ordered Hf0.5Zr0.5O2 [Pc], Ga-H pair (Ga(Hf)–H(i)), polar orthorhombic phase, Hf and Zr in alternate (001) planes, charge -1, spin 1/2, about C1 symmetry, nucleus: O with 1 Ga at 1.99 Å, 2 Zr at 2.17 to 2.21 Å and 1 Hf at 2.23 Å, 1.99 Å from the atom with the most spin by HSE (remark: this charge is never the stable one) -> ¹⁷O A_iso -70.4 MHz, axial component of the ¹⁷O hyperfine tensor, (A∥ − A_iso)/2 -8.69 MHz, spin density integrated over the atom's Voronoi cell 0.061 electrons, integrated s spin density inside the atomic PAW sphere 0.008 electrons, p contribution to the site's PAW-sphere spin magnetisation 0.042 electrons
CHCN* → CH* + CN* on Al-terminated NiAl(100) by harmonic transition-state theory on rev-vdW-DF2 (remark: this method missed its lab check on barriers) -> log10(k_1/s⁻¹), forward step, T = 200 °C -5.3, log10(k_1/s⁻¹), forward step, T = 300 °C -2.0, log10(k_1/s⁻¹), forward step, T = 400 °C 0.3, log₁₀(k_−1/s⁻¹), reverse step, per site with θ = 1 for each reacting adsorbate, T = 300 °C -1.1
added Fe atom in a-SiCN:H (H content 39 at.%), charge +1, Fermi level at mid-gap, mean over cells' lowest sites by DD-PBE0 on r2SCAN geometries (remark: not checked against measurements; the glass is a bond-switching model; the glass settled further in some cells) -> solution energy relative to a free Fe atom -1.22 eV
amorphous gallium-zinc oxide (1:2 Ga:Zn), O atom (bonded to 1 Ga and 3 Zn at 1.85 to 2.12 Å), defect-free, quenched sample 6 by HSE06 on r2SCAN geometries (remark: such values missed their lab check; a learned potential made the glass) -> C_Q(¹⁷O) 3.24 MHz
reactant complex of the gas-phase abstraction Ru(cod)(CO)3 + H → Ru(cyclo[CH2CH2CHCHCH2CHCHCH])(CO)3 + H2, doublet; cod: 1,5-cyclooctadiene by ωB97X-D3(BJ) -> interatomic distance R(C-H) for the bond cleaved during the reaction 1.10 angstrom, Mayer bond order of the reaction's scissile C–H bond 0.94, interatomic distance for the H-H bond made in the reaction 2.45 angstrom, H–H Mayer bond order (bond formed in the reaction) 0.00
Al3Ni2 [P-3m1], Os atom occupying an Al lattice site (Os(Al)), the lowest of the inequivalent sites by r²SCAN (remark: not checked against measurements) -> Os impurity formation energy, referenced to bulk Os and bulk Al 2.44 eV
the reaction Ru(dmpd)2* → Ru(dmpd)* + dmpd* on Ru(0001), dmpd: 2,4-dimethylpentadienyl by r2SCAN+rVV10//rev-vdW-DF2 (remark: this method puts whole depositions too far uphill) -> reaction energy relative to isolated adsorbed species, without coadsorbate interactions -3.33 eV
monoclinic HfO2, Al-In pair (Al(Hf)–In(Hf)), charge -1, spin 1/2, about C1 symmetry, nucleus: Al with 6 O at 1.84 to 2.18 Å, part of the defect, 1.87 Å from the atom with the most spin by HSE (remark: this charge is never the stable one) -> e²qQ/h of ²⁷Al -4.36 MHz, EFG asymmetry parameter η 0.27, spin density integrated over the atom's Voronoi cell -0.005 electrons, integrated s spin density inside the atomic PAW sphere -0.002 electrons, p contribution to the site's PAW-sphere spin magnetisation -0.003 electrons, d-orbital spin population in the atom's PAW sphere -0.001 electrons
wurtzite AlN, B-N pair (B(Al)–N(i)), charge +2, spin 1/2, about Cs symmetry by r2SCAN on HSE06 geometries -> total spin population on the Al atoms 0.09 electrons, total spin population on the B atoms -0.01 electrons, total spin population on the N atoms 0.92 electrons
a shorted capacitor of wurtzite AlN (0001) between Ru(0001) electrodes, 8 cation planes thick, hcp Ru strained to fit the film, abrupt single-domain model, with 1/3 N added for each outermost cation at its top interface, polarized toward the top interface by HSE06 band edges on the r2SCAN+rVV10 line-up (remark: this method missed its lab check) -> electron Schottky barrier height with polarization pointing away from the interface 3.20 eV, conduction-band offset from the electrode Fermi level (P toward the interface) 3.07 eV, E_F − E_V at the interface that the polarisation points away from 2.47 eV, hole SBH at the interface on the head side of the polarization vector 2.60 eV
SiH3 coadsorbed with a pre-existing acetylacetonate adlayer (2.6 acac per nm²) on a Co/Si-terminated CoSi(100) slab, 1.56 nm² cell, acac: acetylacetonate by optB88-vdW//rev-vdW-DF2 (remark: the same calculation in rev-vdW-DF2 missed its lab check on clean surfaces; the clean surface's cell may differ in width) -> ΔΔE_ads vs. clean surface (positive = weaker binding) 0.78 eV
amorphous gallium-zinc oxide (1:5 Ga:Zn), O atom (bonded to 2 Ga and 2 Zn; 2.59 Å from the defect) at interstitial H (charge -1; as H on metal; nearest metals Zn at 1.6 Å, Ga at 1.7 Å, Ga at 3.1 Å, Zn at 3.2 Å and Zn at 3.4 Å) by HSE06 on r2SCAN geometries (remark: such values missed their lab check; a learned potential made the glass; usually not the lowest form at this charge) -> C_Q(¹⁷O) 2.99 MHz
(2×1) reconstruction of clean Si(001), reaction GeH3C4H9(g) → GeH2C4H9* + H* (dissociative adsorption) at neighbouring atoms of two dimers in one row (bare Si and bare Si), 2.36 nm² cell by transition-state theory on rev-vdW-DF2//r2SCAN+rVV10 (remark: r2SCAN+rVV10 missed its lab check on barriers; a state with two lone dangling bonds may have a lower, spin-polarized form) -> common logarithm of the rate coefficient in s⁻¹ for reaction from the adsorbed state at T = 400 °C 10.2, common logarithm of the rate coefficient in s⁻¹ for reaction from the adsorbed state at T = 600 °C 10.7, common logarithm of the rate coefficient in s⁻¹ for reaction from the adsorbed state at T = 800 °C 11.0, common logarithm of the rate coefficient in s⁻¹ for reaction from the adsorbed state at T = 1000 °C 11.3
Ti-site Ta at the (113) twin boundary in the C54 phase of TiSi2, one solute atom per 0.72 nm², with a the shortest axis and c the longest by RPBE (remark: not checked against measurements; the fracture surfaces are metastable) -> solute-induced change in the work of separation per solute atom in the Rice-Wang model, lowest-energy site on either fracture surface (negative = embrittling) -0.08 eV
reaction Si3H8* → SiH3SiH2* + SiH3* on Si-terminated PtSi(011) (axes b < a < c) precovered with 5.1 F per nm², 1.58 nm² cell by harmonic transition-state theory on rev-vdW-DF2 (remark: this method missed its lab check on clean surfaces' barriers; the barrier may be too high, as the path starts above the reactants' lowest state; the surface itself rearranges; the layer rearranges into a higher form than its reference, and a lower one may exist) -> log₁₀(k_−1/s⁻¹), reverse step, per site with θ = 1 for each reacting adsorbate, T = 300 °C -18.6, log10 of the reactive sticking coefficient at 300 °C, neglecting site blocking by the layer -30.1
amorphous In-Ga-Zn-O (In:Ga:Zn = 2:1:3), In atom (bonded to 5 O; to 6 O without the defect; 3.80 Å from the defect) at interstitial H (charge -1; as a hydroxyl; nearest metals In at 2.3 Å, In at 2.5 Å, Zn at 2.5 Å, Zn at 2.6 Å and Zn at 2.7 Å) by LAK on r2SCAN geometries (remark: such values missed their lab check, which had only other elements; a learned potential made the glass; metals trap two of the electrons, and in HSE06 such forms are almost never as stable as charge +1) -> QCC C_Q for In-115 138 MHz
amorphous SiO2 with 4.1 F per nm², Cl atom (bonded to Al) of intact adsorbed AlMe2Cl, coverage 0.69 per nm² by PBEsol ΔSCF on r2SCAN+rVV10 geometries (remark: its lab check passed, but had no case like this; one small patch, and a learned potential made the glass; the surface is metastable, as it has a lower form; at best metastable, as a reacted form is lower) -> Cl 2p3/2 binding energy (referenced to the vacuum level of the adsorbate-free surface, calibrated to one measured line) 204.41 eV
clean Pd(111), ordered monolayer of the carboxylic acid C19H38O2 (R-COOH → RCOO* + ½ H2, R = octadecyl), 5.09 molecules per nm², 1 per cell by rev-vdW-DF2 (remark: this kind of calculation missed its lab check; r2SCAN+rVV10's magnetism here may be an artefact; such changes were mostly too negative) -> work function shift relative to the uncoated surface -1.40 eV
Ni adatom on Ni/Si-terminated δ-Ni2Si(101), ideal cut, lowest-energy termination by r²SCAN (remark: not checked against measurements; a lower path may exist; may include the magnetism of the slab's underside; uses lower magnetic states in which it wasn't relaxed) -> hTST prefactor for jumps across [010] 12 THz, magnitude of the imaginary frequency at the saddle point, across [010] 3.4 THz
amorphous gallium-zinc oxide (5:1 Ga:Zn), H on metal at an O vacancy holding two H (charge 0) by LAK on r2SCAN geometries (remark: such values missed their lab check, which had only other elements; a learned potential made the glass; some sites include a lasting rearrangement of the glass) -> arithmetic mean of the ²H C_Q magnitudes at 16 sites 0.078 MHz, min abs(C_Q) for ²H over 16 sites 0.038 MHz, ²H quadrupole coupling e²qQ/h (C_Q), largest magnitude among 16 sites 0.105 MHz, 1σ scatter of absolute ²H C_Q values over 16 sites 0.019 MHz, ²H NQCC magnitude abs(C_Q), averaged over the 3 sites where it is bonded to 1 Ga 0.079 MHz, ²H NQCC magnitude abs(C_Q), averaged over the 9 sites where it is bonded to 2 Ga 0.077 MHz
PbZrO3 [Pbam], Ru on Zr's site by r2SCAN with HSE06 band edges (remark: less sure for a partly filled d or f shell; the carriers may be the host's own; a charge may not be stable; the host's gap is unsure) -> (3+/4+) thermodynamic transition level above the valence band edge 0.38 eV, (3+/4+) thermodynamic transition level below the conduction band edge 3.48 eV
vacancy on an inner site of S in free-standing monolayer TiS3 by r2SCAN+rVV10 + spin-orbit coupling (remark: a shallow level, mostly set by the cell's size; depends on the cell's size; the same atoms are lower as another defect; such values missed their lab check) -> (0/+) thermodynamic transition level above the valence band edge 0.30 eV, donor ionization energy (0/+) 0.22 eV
amorphous indium-gallium oxide (1:5 In:Ga), O atom (bonded to 3 Ga; 2.97 Å from the defect) at an O vacancy (charge 0; the missing O was bonded to 3 Ga; nearest metals Ga at 1.5 Å, Ga at 1.6 Å, Ga at 2.1 Å, Ga at 3.3 Å and Ga at 3.4 Å) by r²SCAN (remark: such values missed their lab check; a learned potential made the glass) -> C_Q(¹⁷O) 5.52 MHz, EFG asymmetry parameter η 0.20
amorphous In-Ga-Zn-O (In:Ga:Zn = 2:3:1), O atom (neighbours Ga at 1.84 Å (which has 4 O), Zn at 1.90 Å (4 O), In at 2.05 Å (3 O); 2.58 Å from the defect) at an O vacancy holding one H (charge -1; as H on metal; the missing O was bonded to 3 In; nearest metals In at 1.8 Å, In at 2.3 Å, In at 2.5 Å, Zn at 2.9 Å and Ga at 3.0 Å) by LAK ΔSCF on r2SCAN geometries (remark: not checked against measurements; a learned potential made the glass; metals trap two of the electrons, and in HSE06 such forms are almost never as stable as charge +1; without the cell's charged background, about 0.2 eV higher per unit of positive charge) -> O 1s BE shift vs. mean O BE of the defect-free film -0.23 eV
atomic O adsorbed on Mo(110) precovered with 1.1 PhMe per nm², 1.75 nm² cell by optB88-vdW//rev-vdW-DF2 (remark: the same calculation in rev-vdW-DF2 missed its lab check on clean surfaces; the clean surface's cell may differ in width) -> ΔΔE_ads vs. clean surface (positive = weaker binding) 0.00 eV
CoSi2 [Fm-3m], He migration by the interstitial mechanism, on the way He takes a site of Co and pushes that atom out, at the highest saddle for diffusion in three dimensions, He next to 8 Si and 6 Co, host Co displaced off the lattice sites by r²SCAN -> closest He-Si contact 2.33 angstrom, closest He-Co contact 2.63 angstrom, distance from He to the nearest occupied ideal Si lattice site 2.26 angstrom, distance from He to the nearest Co vacancy 2.6 angstrom
Ta [P42/mnm], interstitial Ir diffusion by r²SCAN (remark: this method missed its lab check) -> energy of the highest transition state relative to the substitutional impurity 4.54 eV
gas-phase Br/N(CH3)2 exchange between TaBr5 and Al(N(CH3)2)3 yielding Ta(N(CH3)2)Br4 and Al(N(CH3)2)2Br by transition-state theory with Eckart tunneling on PBE0-D3(BJ)//ωB97X-D3(BJ) (remark: not checked against measurements; in ωB97M-V at 300 °C it's limited by collisions, so only an upper bound; overstated, as the saddle lies below the reactants) -> decadic logarithm of the reaction rate constant in cm³ per molecule per second at 100 °C in the high-pressure limit -9.7, decadic logarithm of the reaction rate constant in cm³ per molecule per second at 200 °C in the high-pressure limit -9.7, decadic logarithm of the reaction rate constant in cm³ per molecule per second at 300 °C in the high-pressure limit -9.6, decadic logarithm of the reaction rate constant in cm³ per molecule per second at 400 °C in the high-pressure limit -9.9
H interstitial near the amorphous La2O3/amorphous HfO2 interface, 2.6 Å into the amorphous HfO2 from interface 1, bonded to 1 O at charge +1, bonded to 1 Hf + 2 La at charge -1 by HISS (remark: one site in one model; a metastable level in HSE06; the H stays a proton, with its electrons on the stack's own atoms; a charge may be bound only by the small cell; its depth differs with its charge; the same calculation in HSE06 missed its lab check) -> thermodynamic transition level ε(0/-1) relative to the valence band maximum of amorphous La2O3 1.89 eV
initially bare ZrN(100), after adsorbing 19.1 H per nm², reaction H(g) → H(surface), 0.84 nm² cell by r2SCAN+rVV10 (remark: not checked against measurements; a rebuilt layer, which a real surface needn't reach) -> mean energy change of the reaction on going from zero to this coverage -2.43 eV
bulk crystalline AlF3 [R-3c], etch reaction AlF3(s) + Hdmae(g) → AlF2(dmae)(g) + HF(g) (dmae = 2-dimethylaminoethoxide) by ωB97M-V//r2SCAN+rVV10 (remark: only r2SCAN+rVV10 has a lab check's verdict) -> overall reaction energy per removed atom 2.36 eV
grain-boundary diffusion of Ru in the fcc Rh Σ5 (001) twist boundary by GGA-PBEsol (remark: the same calculation in r2SCAN missed its lab check; not relaxed in its magnetic state) -> E_segr vs the solute in its ground-state site in bulk Rh (<0 = bound) -0.07 eV